First-principles data

We ran r²SCAN+rVV10 on 1L-ZrSeS/1L-HfSe<sub>2</sub> and found that its binding energy is 13.6 meV/Å², its spacing is 3.36 Å and its interface dipole is 0.0242 eV.
We ran r²SCAN+rVV10 on 1L-CdBr<sub>2</sub>/1L-In2Se3-oct and found that its binding energy is 10.4 meV/Å², its spacing is 3.57 Å and its interface dipole is -0.0653 eV.
We ran r²SCAN+rVV10 on 1L-HfNBr/1L-In2Se3-oct and found that its binding energy is 12.9 meV/Å², its spacing is 3.50 Å and its interface dipole is -0.115 eV.
When 1L-MgPSe<sub>3</sub>/1L-MoSeS is calculated with r²SCAN+rVV10, the binding energy is 14.5 meV/Å², the spacing is 3.48 Å and the interface dipole is -0.0964 eV.